Computed values

compound, space group, functional, remark, calculated band gap [eV]
BaLa2Se4, "C2/m, monoclinic", HSEsol, -, 2.69
LiMgCl3, "C2/m, monoclinic", r2SCAN0, -, 8.33
Ca2PH, "R-3m, rhombohedral", HSE, -, 1.82
BaV2As2, "I4/mmm, tetragonal", GGA-PBEsol, -, 0.00
KHI2, "I4/mcm, tetragonal", HSE, -, 4.69
Na2UTiO6, R3, HSE, -, 4.05
lithium potassium sulfate, "P31c, trigonal", DD-r2SCANH, -, 10.19
CsRb3S2, Pmc21, an optimally tuned hybrid with spin-orbit coupling, -, 4.31
NdCrB2S, "P3m1, trigonal", GGA-PBE, 4f levels left out, 0.00
K2AgMnBr6, "P21/c, monoclinic", r2SCAN+U, -, 0.00
europium(II) metasilicate, "Cmc21, orthorhombic", r²SCAN, -, 0.00
perovskite calcium hafnate, -, r2SCANh, -, 5.94
BeZrN2, "Cm, monoclinic", GGA-PBE, -, 1.59
K2Li3InS4, P42/mcm, GGA-PBE, -, 2.32
SrRuO4, "Cmc21, orthorhombic", r²SCAN, -, 0.80
TeSe2, "P-3m1, trigonal", rev-vdW-DF2, -, 0.00